With HSE, we obtain for Te on Si's site next to interstitial F in diamond cubic Si (Fd-3m) (charge 0, spin 1/2, about C3v symmetry, nucleus: Si with 4 Si at 2.36 Å, 4.49 Å from the atom with the most spin, mean of 3 alike) (remark: the cell is far too small for this state; sensitive to the k-mesh; the isotropic part lacks core polarization) a ²⁹Si Fermi contact term of -24.1 MHz and an axial spin-dipolar term b of the ²⁹Si A-tensor (A∥ = a<sub>iso</sub> + 2b) of -0.03 MHz. With HSE, we obtain for the nitrogen–boron complex (N<sub>C</sub>–B<sub>C</sub>) in β-silicon carbide (3C polytype, charge +1, spin 1/2, about Cs symmetry, nucleus: Si with 3 C at 1.89 Å and 1 B at 1.94 Å, 1.94 Å from the atom with the most spin) (remark: the isotropic part lacks core polarization) a ²⁹Si Fermi contact term of 20.7 MHz and an axial spin-dipolar term b of the ²⁹Si A-tensor (A∥ = a<sub>iso</sub> + 2b) of 0.49 MHz.